Relaxed structures from a DFT study of these cases:
- an O vacancy with added H near the interface of orthorhombic Hf0.5Zr0.5O2(100) on amorphous SiO2
- an O vacancy near the interface of orthorhombic Hf0.5Zr0.5O2(100) on amorphous SiO2

They can include metastable forms and reference structures, such as a clean host or a free molecule. Learned potentials proposed many of the starting structures, and made any amorphous part.

A periodic cell (HHf25O173Si37Zr25, charge +1), relaxed in r2SCAN:
261
Lattice="11.3069 0 0 0.0483 11.343 0 0 0 25.8547" pbc="T T T"
O 11.169 10.258 0.032
O 2.867 5.984 0.106
O 6.718 1.053 0.22
O 4.95 7.633 0.174
O 7.267 8.82 0.212
O 9.291 1.885 0.297
O 0.349 6.761 0.269
O 2.437 10.893 0.339
O 4.833 4.065 0.442
Zr 2.418 1.829 0.931
Hf 1.094 4.967 0.943
Zr 9.116 4.104 0.954
Hf 3.545 9.257 0.976
Zr 11.289 8.578 1.156
Zr 4.636 5.833 1.25
Zr 6.831 10.646 1.271
Hf 10.459 0.602 1.434
Hf 5.901 2.753 1.405
Hf 8.224 7.37 1.361
O 8.799 10.731 1.737
O 4.239 1.555 1.771
O 10.928 3.671 1.833
O 6.593 6.164 1.839
O 1.863 8.419 1.844
O 5.298 10.059 2.374
O 0.939 1.07 2.459
O 7.702 3.291 2.462
O 2.042 3.383 2.458
O 9.904 7.905 2.526
O 3.212 5.56 2.632
O 8.904 5.591 2.568
O 4.171 7.883 2.602
O 11.042 10.211 2.678
O 6.464 0.998 2.805
O 0.712 6.122 2.908
O 7.48 8.686 2.909
O 5.305 3.991 3.044
O 2.994 10.698 3.018
O 9.795 1.597 3.122
Zr 4.558 0.465 3.595
Zr 0.273 2.836 3.614
Zr 7.078 5.084 3.644
Zr 2.438 7.321 3.58
Zr 9.278 9.679 3.692
Hf 5.651 8.571 3.911
Hf 7.956 1.793 4.047
Hf 3.451 4.065 4.012
Hf 10.322 6.288 3.991
Hf 1.247 10.874 3.972
O 5.828 6.51 4.446
O 3.54 1.978 4.477
O 10.362 4.24 4.512
O 1.259 8.784 4.479
O 8.125 11.075 4.531
O 0.535 1.272 5.049
O 9.605 8.08 5.032
O 5.099 10.32 5.006
O 7.311 3.543 5.081
O 2.789 5.805 5.103
O 1.703 3.545 5.231
O 8.491 5.813 5.195
O 3.954 8.079 5.213
O 10.731 10.379 5.285
O 6.279 1.267 5.473
O 6.999 8.78 5.607
O 0.215 6.52 5.701
O 2.507 11.079 5.701
O 9.219 2.016 5.764
O 4.703 4.229 5.765
Zr 4.62 6.338 6.247
Zr 2.343 1.794 6.272
Zr 9.132 4.07 6.291
Zr 0.111 8.633 6.261
Zr 6.912 10.806 6.279
Hf 10.406 0.634 6.627
Hf 1.4 5.144 6.62
Hf 8.184 7.414 6.553
Hf 3.683 9.67 6.565
Hf 5.884 2.856 6.726
O 6.478 6.225 7.091
O 1.974 8.544 7.107
O 4.147 1.747 7.231
O 10.993 3.991 7.162
O 8.703 10.889 7.215
O 0.867 1.143 7.639
O 9.948 7.947 7.618
O 5.421 10.243 7.646
O 7.651 3.437 7.732
O 3.187 5.658 7.693
O 8.848 5.697 7.822
O 4.349 7.968 7.797
O 2.048 3.402 7.914
O 11.059 10.23 7.863
O 6.474 1.222 8.205
O 7.56 8.595 8.209
O 0.837 6.262 8.341
O 9.796 1.791 8.442
O 3.083 10.797 8.364
O 5.274 3.998 8.548
Zr 0.211 2.912 8.941
Zr 7.009 5.255 8.885
Zr 2.574 7.468 8.854
Zr 9.247 9.747 8.914
Zr 4.68 0.6 9.011
Hf 10.306 6.433 9.143
Hf 5.75 8.735 9.211
Hf 1.24 10.869 9.193
Hf 3.402 4.077 9.274
Hf 8.002 1.907 9.415
O 1.27 8.791 9.64
O 5.739 6.613 9.702
O 10.367 4.397 9.821
O 8.421 11.297 10.013
O 3.645 2.052 10.06
O 0.611 1.271 10.183
O 9.749 8.147 10.195
O 2.87 5.847 10.306
O 5.313 10.476 10.288
O 7.374 3.746 10.398
O 8.484 6.008 10.382
O 3.95 8.297 10.415
O 10.787 10.397 10.441
O 1.614 3.614 10.531
O 7.275 8.966 10.697
O 6.462 1.386 11.023
O 0.15 6.564 11.022
O 2.321 10.942 11.065
O 9.25 2.295 11.202
O 4.639 4.287 11.452
Zr 9.185 4.342 11.506
Zr 4.477 6.677 11.47
Zr 0.275 8.702 11.47
Zr 2.182 1.676 11.567
Hf 10.158 0.513 11.738
Hf 8.402 7.603 11.735
Zr 6.959 10.719 11.777
Hf 1.357 5.269 11.883
Hf 6.189 3.064 12.042
H 3.916 4.048 12.116
O 6.438 6.644 12.135
O 1.997 8.455 12.311
Hf 3.392 9.852 12.528
O 10.931 4.056 12.606
O 0.386 1.641 12.704
O 8.564 11.339 12.673
O 9.963 8.312 12.85
O 2.627 3.382 12.917
O 3.141 6.011 12.93
O 8.874 5.966 12.982
O 11.078 10.441 13.026
O 3.263 0.688 13.072
O 4.722 8.131 13.122
O 7.329 8.745 13.232
O 5.421 10.829 13.203
O 7.487 4.023 13.255
O 5.344 2.171 13.527
Si 6.223 7.617 13.475
Si 0.081 2.918 13.71
O 0.858 5.981 13.719
Si 4.66 0.773 13.932
Si 10.405 9.363 14.046
Si 7.864 5.387 14.129
Si 2.307 6.182 14.376
O 2.777 9.889 14.391
Si 2.149 3.43 14.527
O 6.673 6.468 14.571
O 10.256 2.348 14.713
O 0.348 8.711 14.825
O 9.227 9.647 15.122
O 2.652 4.821 15.201
O 2.57 7.449 15.319
Si 1.884 8.931 15.313
O 2.669 2.263 15.495
O 8.651 5.069 15.485
O 4.641 0.72 15.56
O 0.14 0.238 15.948
Si 10.651 1.634 16.13
Si 3.941 1.923 16.426
O 9.444 7.416 16.433
O 4.873 3.26 16.54
Si 9.149 9 16.629
Si 9.351 5.842 16.739
O 9.236 1.324 16.824
O 1.7 9.572 16.799
O 0.245 2.656 17.025
O 10.755 5.101 17.031
Si 0.445 10.525 17.18
O 7.348 3.096 17.32
O 7.697 9.196 17.376
O 10.372 9.685 17.449
Si 5.894 3.655 17.736
O 3.508 1.504 17.933
Si 8.5 2.189 17.972
Si 10.975 3.815 18.012
O 6.003 5.237 18.099
O 8.56 5.598 18.101
O 0.722 0.071 18.493
O 9.627 3.149 18.651
Si 6.988 8.939 18.851
O 7.824 1.125 18.96
Si 7.25 5.843 18.979
O 5.412 2.858 19.052
O 5.372 9.058 19.131
O 0.641 4.266 19.211
O 7.258 7.414 19.265
Si 4.153 1.904 19.38
O 1.154 6.88 19.606
O 7.694 9.967 19.869
O 0.516 9.401 20.022
Si 0.223 10.974 19.955
O 9.966 11.253 19.995
Si 8.339 0.06 20.057
O 4.68 0.584 20.125
Si 1.088 5.396 20.268
O 7.375 5.051 20.372
O 3.014 8.652 20.367
O 3.193 2.656 20.46
Si 1.461 8.207 20.501
Si 4.617 8.77 20.565
O 2.566 5.116 20.839
O 0.85 0.456 21.149
O 4.996 4.378 21.232
O 5.175 7.435 21.305
Si 3.479 3.942 21.436
O 7.974 0.684 21.473
O 0.13 5.459 21.585
O 4.972 9.928 21.648
Si 4.616 0.16 21.693
Si 6.524 4.584 21.661
O 0.971 7.9 22.021
O 7.16 3.194 22.167
O 3.173 0.406 22.315
Si 1.61 0.652 22.544
Si 7.163 1.615 22.47
O 5.659 1.033 22.572
O 6.49 5.743 22.801
Si 0.408 6.561 22.757
Si 5.458 7 22.843
O 3.266 3.732 23.035
O 1.331 2.127 23.155
O 4.081 6.657 23.606
O 10.372 6.694 23.643
O 6.17 8.201 23.696
O 1.176 10.911 23.661
O 8.01 1.437 23.837
O 1.594 6.184 23.782
Si 2.449 2.848 24.119
Si 2.804 6.908 24.598
O 3.274 1.728 24.931
O 2.649 8.44 25.108
Si 10.187 6.408 25.239
Si 5.889 8.662 25.2
Si 1.116 11.088 25.247
Si 7.892 1.909 25.336
O 1.841 3.566 25.497
O 10.682 4.769 25.53
O 5.214 10.085 25.595
O 7.398 3.406 25.704
O 0.579 1.212 25.788
O 8.635 5.869 25.797
O 9.684 7.957 25.824

A periodic cell (HHf25O173Si37Zr25, charge +1), relaxed in r2SCAN:
261
Lattice="11.3069 0 0 0.0483 11.343 0 0 0 25.8547" pbc="T T T"
O 11.205 10.257 0.028
O 2.876 5.99 0.118
O 6.742 1.05 0.209
O 4.96 7.64 0.176
O 7.284 8.814 0.213
O 9.318 1.879 0.301
O 0.364 6.755 0.274
O 4.852 4.067 0.449
O 2.47 10.906 0.351
Zr 2.453 1.832 0.927
Hf 1.109 4.961 0.945
Zr 9.143 4.1 0.958
Hf 3.572 9.271 1.007
Zr 4.658 5.842 1.249
Zr 11.321 8.578 1.153
Zr 6.865 10.65 1.27
Hf 10.494 0.597 1.435
Hf 5.929 2.755 1.403
Hf 8.251 7.371 1.366
O 8.834 10.721 1.733
O 4.271 1.553 1.773
O 10.954 3.663 1.836
O 6.615 6.16 1.843
O 1.889 8.42 1.861
O 5.341 10.061 2.387
O 0.978 1.066 2.459
O 7.735 3.289 2.463
O 2.075 3.385 2.454
O 9.941 7.899 2.527
O 8.932 5.588 2.568
O 4.203 7.886 2.605
O 3.263 5.56 2.653
O 11.077 10.209 2.677
O 6.51 0.993 2.78
O 0.748 6.106 2.908
O 7.516 8.676 2.915
O 3.041 10.691 3.026
O 9.831 1.588 3.121
O 5.342 3.968 3.056
Zr 4.618 0.472 3.607
Zr 0.313 2.825 3.617
Zr 7.108 5.077 3.643
Zr 2.472 7.32 3.588
Zr 9.313 9.672 3.694
Hf 5.686 8.573 3.921
Hf 7.992 1.788 4.038
Hf 3.482 4.055 4.017
Hf 10.357 6.276 3.99
Hf 1.29 10.867 3.973
O 3.57 1.968 4.486
O 10.389 4.223 4.512
O 5.859 6.505 4.452
O 1.292 8.777 4.485
O 8.151 11.071 4.526
O 9.635 8.066 5.03
O 5.13 10.316 5.016
O 0.572 1.263 5.053
O 7.346 3.534 5.089
O 2.824 5.799 5.122
O 1.737 3.536 5.23
O 8.524 5.795 5.189
O 3.974 8.082 5.203
O 10.765 10.363 5.277
O 6.263 1.264 5.401
O 7.024 8.773 5.611
O 0.254 6.503 5.693
O 2.54 11.076 5.71
O 9.238 1.991 5.764
O 4.725 4.214 5.764
Zr 4.651 6.341 6.234
Zr 2.393 1.787 6.289
Zr 9.165 4.053 6.288
Zr 0.138 8.622 6.261
Zr 6.943 10.836 6.281
Hf 8.209 7.399 6.544
Hf 10.446 0.608 6.623
Hf 1.435 5.128 6.627
Hf 3.719 9.678 6.572
Hf 5.912 2.841 6.705
O 6.505 6.184 7.088
O 1.998 8.572 7.116
O 11.033 3.971 7.154
O 8.753 10.835 7.195
O 4.197 1.709 7.277
O 0.914 1.118 7.638
O 9.981 7.917 7.614
O 5.457 10.231 7.648
O 3.235 5.655 7.725
O 7.689 3.4 7.75
O 8.866 5.666 7.817
O 4.386 7.954 7.753
O 2.106 3.378 7.917
O 11.101 10.208 7.865
O 6.587 1.122 8.049
O 7.596 8.561 8.184
O 0.852 6.252 8.32
O 9.852 1.754 8.404
O 3.139 10.806 8.408
O 5.314 3.931 8.513
Zr 2.596 7.489 8.845
Zr 0.278 2.869 8.907
Zr 7.011 5.224 8.884
Zr 9.279 9.692 8.902
Zr 4.832 0.563 9.025
Hf 10.334 6.388 9.135
Hf 5.779 8.674 9.181
Hf 1.288 10.828 9.213
Hf 3.444 4.195 9.312
Hf 8.053 1.863 9.353
O 5.806 6.629 9.676
O 1.276 8.762 9.674
O 10.383 4.341 9.794
O 8.501 11.271 9.998
O 0.651 1.246 10.18
O 9.755 8.083 10.196
O 3.945 2.142 10.325
O 2.733 5.924 10.308
O 3.955 8.235 10.346
O 5.329 10.368 10.273
O 8.486 5.936 10.367
O 1.675 3.573 10.498
O 7.324 3.667 10.477
O 10.823 10.338 10.452
O 7.369 8.941 10.636
O 6.376 1.255 10.664
O 0.105 6.478 11.048
O 9.289 2.25 11.12
O 4.649 4.572 11.067
O 2.382 10.98 11.079
Zr 9.212 4.254 11.444
Hf 5.64 2.928 11.486
Zr 4.446 6.633 11.466
Zr 0.243 8.616 11.487
Zr 2.165 1.694 11.605
Hf 10.14 0.456 11.713
Hf 8.372 7.524 11.711
Zr 6.973 10.66 11.725
Hf 1.399 5.214 11.9
O 6.4 6.747 12.164
O 1.979 8.476 12.316
O 8.465 0.069 12.638
O 10.918 4.001 12.602
Hf 3.357 9.884 12.594
O 0.359 1.575 12.724
O 2.505 3.374 12.946
O 9.906 8.159 12.9
O 8.653 5.754 12.965
O 3.145 6.013 12.964
O 10.972 10.336 13.008
O 3.255 0.737 13.124
O 4.665 8.224 13.116
O 7.299 8.883 13.128
O 5.407 10.855 13.134
O 5.433 2.173 13.287
Si 6.18 7.785 13.45
Si 0.048 2.869 13.718
O 6.874 4.188 13.659
O 0.842 5.974 13.703
Si 4.719 0.839 13.846
Si 10.337 9.267 14.056
H 6.421 3.558 14.238
Si 7.673 5.51 14.25
Si 2.281 6.177 14.386
O 2.696 9.921 14.436
Si 2.088 3.42 14.566
O 6.67 6.77 14.64
O 10.194 2.325 14.705
O 0.298 8.672 14.847
O 9.166 9.594 15.126
O 2.587 4.818 15.232
O 2.538 7.45 15.327
Si 1.829 8.918 15.337
O 4.773 0.86 15.472
O 2.69 2.276 15.519
O 8.508 5.185 15.574
O 0.128 0.237 15.941
Si 10.622 1.623 16.12
Si 4.004 1.976 16.395
O 4.909 3.339 16.52
O 9.465 7.442 16.529
Si 9.113 9.017 16.662
O 9.216 1.303 16.827
Si 9.33 5.871 16.801
O 1.641 9.547 16.828
O 0.224 2.645 17.01
O 10.717 5.069 16.987
Si 0.415 10.541 17.19
O 7.366 3.116 17.295
O 7.658 9.209 17.4
O 10.318 9.747 17.462
Si 5.929 3.707 17.733
O 3.617 1.5 17.898
Si 8.49 2.184 17.968
Si 10.956 3.807 17.996
O 6.062 5.281 18.104
O 8.624 5.62 18.211
O 0.708 0.088 18.5
O 9.622 3.13 18.652
O 7.789 1.134 18.95
Si 6.962 8.955 18.878
O 5.445 2.911 19.045
Si 7.281 5.871 19.037
O 5.345 9.054 19.14
O 0.617 4.279 19.189
O 7.267 7.442 19.314
Si 4.209 1.924 19.363
O 1.12 6.887 19.599
O 7.654 9.995 19.893
O 0.489 9.41 20.018
Si 0.198 10.985 19.958
O 9.94 11.265 19.981
Si 8.315 0.083 20.056
O 4.753 0.625 20.133
Si 1.068 5.4 20.256
O 3.212 2.67 20.412
O 7.375 5.066 20.421
O 2.986 8.648 20.362
Si 1.43 8.212 20.496
Si 4.585 8.771 20.571
O 2.553 5.116 20.808
O 0.815 0.457 21.163
O 4.984 4.406 21.227
O 5.154 7.445 21.316
Si 3.47 3.948 21.41
O 7.972 0.731 21.465
O 0.131 5.454 21.589
O 4.93 9.938 21.645
Si 4.624 0.178 21.693
Si 6.502 4.598 21.694
O 0.948 7.903 22.016
O 7.118 3.204 22.209
O 3.168 0.462 22.264
Si 1.606 0.664 22.54
Si 7.159 1.623 22.493
O 5.67 1.006 22.61
O 6.466 5.757 22.83
Si 0.406 6.559 22.759
Si 5.443 7.021 22.856
O 3.251 3.728 23.006
O 1.316 2.131 23.161
O 4.069 6.681 23.62
O 10.371 6.687 23.646
O 6.165 8.225 23.695
O 1.223 10.909 23.663
O 8.041 1.443 23.836
O 1.594 6.202 23.787
Si 2.45 2.85 24.11
Si 2.797 6.925 24.618
O 3.286 1.731 24.913
O 2.642 8.454 25.137
Si 10.201 6.407 25.244
Si 5.902 8.671 25.207
Si 1.153 11.089 25.25
Si 7.921 1.907 25.338
O 1.861 3.57 25.492
O 10.701 4.766 25.53
O 5.232 10.093 25.612
O 7.425 3.404 25.706
O 0.608 1.211 25.788
O 8.655 5.867 25.803
O 9.704 7.959 25.827

A periodic cell (HHf25O173Si37Zr25, charge +3), relaxed in HSE06:
261
Lattice="11.3069 0 0 0.0483 11.343 0 0 0 25.8547" pbc="T T T"
O 11.171 10.241 0.038
O 2.864 5.974 0.096
O 6.713 1.057 0.226
O 4.949 7.643 0.229
O 7.259 8.832 0.244
O 9.287 1.885 0.307
O 0.333 6.751 0.268
O 2.427 10.887 0.347
O 4.863 4.091 0.407
Zr 2.405 1.799 0.917
Zr 9.108 4.1 0.93
Hf 1.089 4.947 0.889
Hf 3.535 9.248 0.978
Zr 11.266 8.56 1.147
Zr 4.625 5.817 1.235
Zr 6.806 10.656 1.267
Hf 10.45 0.579 1.414
Hf 5.896 2.759 1.372
Hf 8.208 7.37 1.356
O 4.221 1.596 1.79
O 10.904 3.713 1.841
O 1.838 8.429 1.84
O 8.771 10.731 1.752
O 6.568 6.18 1.852
O 7.678 3.311 2.443
O 2.009 3.378 2.438
O 5.295 10.075 2.397
O 0.905 1.079 2.454
O 9.877 7.917 2.524
O 3.176 5.571 2.594
O 8.87 5.598 2.58
O 4.123 7.918 2.681
O 11.021 10.205 2.677
O 6.452 1.01 2.781
O 0.684 6.162 2.912
O 7.465 8.678 2.949
O 5.283 4.036 3.006
O 2.985 10.746 3.027
O 9.787 1.614 3.106
Zr 2.367 7.307 3.545
Zr 4.554 0.482 3.582
Zr 0.24 2.836 3.577
Zr 7.05 5.101 3.609
Zr 9.24 9.692 3.666
Hf 3.414 4.064 3.949
Hf 5.628 8.584 3.94
Hf 7.945 1.803 4.004
Hf 10.283 6.302 3.975
Hf 1.237 10.882 3.958
O 3.518 1.989 4.474
O 10.345 4.258 4.513
O 5.839 6.522 4.472
O 1.272 8.8 4.492
O 8.115 11.098 4.527
O 0.522 1.284 5.042
O 9.581 8.099 5.033
O 5.068 10.34 5.017
O 7.306 3.564 5.058
O 2.773 5.811 5.065
O 1.678 3.556 5.205
O 8.463 5.842 5.231
O 10.714 10.387 5.268
O 6.246 1.29 5.407
O 4.022 8.065 5.374
O 4.7 4.258 5.699
O 0.193 6.553 5.686
O 6.995 8.835 5.657
O 2.487 11.099 5.72
O 9.193 2.046 5.75
Zr 2.327 1.808 6.233
Zr 9.117 4.091 6.246
Zr 4.616 6.274 6.21
Zr 0.063 8.65 6.209
Zr 6.88 10.854 6.253
Hf 10.385 0.65 6.581
Hf 5.902 2.884 6.648
Hf 1.375 5.149 6.563
Hf 8.148 7.459 6.561
Hf 3.659 9.689 6.607
O 10.958 4.019 7.146
O 1.901 8.572 7.097
O 4.136 1.829 7.191
O 6.419 6.35 7.163
O 8.687 10.893 7.184
O 0.833 1.2 7.635
O 9.899 8.015 7.636
O 5.402 10.286 7.63
O 7.65 3.496 7.711
O 3.136 5.723 7.651
O 2.027 3.451 7.892
O 8.796 5.752 7.858
O 11.056 10.28 7.863
O 6.469 1.282 8.1
O 4.175 8.142 8.139
O 0.735 6.302 8.308
O 9.796 1.81 8.412
O 5.292 4.101 8.411
O 7.532 8.64 8.356
O 3.039 10.91 8.356
Zr 2.352 7.484 8.782
Zr 4.663 0.67 8.898
Zr 0.185 2.959 8.864
Zr 6.992 5.292 8.866
Zr 9.243 9.801 8.88
Hf 3.472 4.144 9.224
Hf 10.208 6.508 9.175
Hf 1.205 10.98 9.169
Hf 7.991 1.939 9.336
Hf 5.748 8.788 9.324
O 1.292 8.924 9.69
O 10.406 4.471 9.818
O 5.735 6.683 9.795
O 8.232 11.279 9.895
O 3.641 2.112 9.998
O 0.648 1.38 10.216
O 9.669 8.219 10.249
O 5.311 10.593 10.204
O 7.42 3.774 10.345
O 2.855 5.945 10.254
O 8.449 6.053 10.439
O 1.642 3.688 10.461
O 10.738 10.536 10.452
O 6.411 1.532 10.908
O 7.124 8.976 11.029
O 9.325 2.302 11.107
O 4.716 4.369 11.132
O 0.168 6.631 11.052
O 4.271 8.415 11.142
O 2.414 11.132 11.092
Zr 9.171 4.338 11.445
Zr 0.124 8.785 11.446
Zr 2.225 1.839 11.494
Zr 4.558 6.464 11.452
Zr 6.923 10.93 11.618
Hf 1.372 5.235 11.713
Hf 10.214 0.612 11.833
Hf 6.115 3.198 11.946
Hf 8.27 7.565 11.928
O 6.38 6.281 12.338
O 1.831 8.6 12.277
Hf 3.328 9.822 12.339
O 8.491 0.052 12.587
O 10.981 4.195 12.576
O 0.489 1.792 12.773
O 2.643 3.426 12.861
O 2.758 6.178 12.87
O 9.902 8.323 12.887
O 8.909 5.825 13.006
O 11.031 10.462 13.057
O 5.323 10.85 13.066
O 7.723 3.731 13.185
O 3.106 0.708 13.369
O 5.252 2.143 13.363
Si 0.045 3.071 13.712
O 7.273 8.159 13.67
Si 6.304 6.935 13.869
Si 4.722 0.755 13.953
O 4.709 7.184 14.027
H 2.454 0.541 14.066
Si 10.4 9.354 14.082
Si 8.146 4.986 14.195
O 2.912 9.7 14.322
Si 3.3 6.436 14.406
Si 2.615 3.672 14.486
O 1.031 3.952 14.645
O 10.317 2.337 14.689
O 6.819 5.725 14.796
O 0.38 8.682 14.769
O 3.493 4.941 14.962
O 9.239 9.619 15.156
Si 1.91 8.883 15.28
O 2.909 2.412 15.425
O 2.461 7.345 15.391
O 9.117 4.859 15.457
O 4.76 0.731 15.563
O 0.198 0.249 15.924
Si 10.714 1.651 16.134
Si 4.091 1.959 16.445
O 9.524 7.342 16.398
O 5.051 3.248 16.578
Si 9.205 8.921 16.648
O 1.751 9.601 16.721
O 9.303 1.343 16.813
Si 9.521 5.774 16.775
O 0.311 2.65 17.031
Si 0.486 10.518 17.157
O 10.919 5.145 17.254
O 7.464 3.091 17.409
O 7.777 9.101 17.419
O 10.447 9.632 17.409
Si 6.01 3.625 17.83
O 3.559 1.534 17.904
Si 8.614 2.16 18.025
O 8.563 5.542 18.019
Si 11.103 3.767 18.102
O 6.055 5.197 18.215
O 0.743 0.06 18.469
O 9.744 3.104 18.709
Si 7.072 8.869 18.9
O 7.963 1.059 18.975
Si 7.35 5.802 19.027
O 5.498 2.761 19.084
O 5.452 8.938 19.142
O 0.79 4.127 19.307
O 7.407 7.364 19.338
Si 4.192 1.865 19.386
O 1.223 6.78 19.607
O 0.665 9.339 19.909
O 7.726 9.94 19.899
Si 0.312 10.897 19.94
O 10.05 11.1 20.037
O 4.626 0.494 20.085
Si 8.486 11.339 20.09
Si 1.179 5.321 20.319
O 7.494 5.005 20.416
O 3.092 8.526 20.374
O 3.27 2.64 20.469
Si 1.529 8.124 20.471
Si 4.684 8.682 20.574
O 2.657 5.094 20.907
O 0.952 0.37 21.129
O 5.094 4.328 21.257
O 5.256 7.375 21.343
O 8.107 0.669 21.488
Si 3.573 3.908 21.463
O 0.189 5.41 21.609
O 5.016 9.869 21.627
Si 4.65 0.095 21.662
Si 6.617 4.548 21.697
O 0.959 7.881 21.974
O 7.245 3.156 22.205
O 3.241 0.347 22.359
Si 1.673 0.594 22.539
O 5.729 0.987 22.47
Si 7.232 1.57 22.456
Si 0.421 6.554 22.745
O 6.553 5.701 22.843
Si 5.515 6.951 22.88
O 1.39 2.074 23.138
O 3.339 3.677 23.054
O 4.13 6.628 23.642
O 10.386 6.685 23.635
O 6.198 8.163 23.744
O 1.199 10.876 23.663
O 1.613 6.217 23.775
O 8.015 1.362 23.856
Si 2.484 2.808 24.111
Si 2.831 6.905 24.592
O 3.291 1.706 24.964
O 2.684 8.432 25.117
Si 10.181 6.403 25.226
Si 5.887 8.654 25.225
Si 1.114 11.068 25.24
Si 7.896 1.892 25.329
O 1.841 3.533 25.479
O 10.669 4.76 25.513
O 5.214 10.078 25.619
O 7.411 3.393 25.684
O 0.571 1.188 25.782
O 8.636 5.865 25.812
O 9.673 7.946 25.821
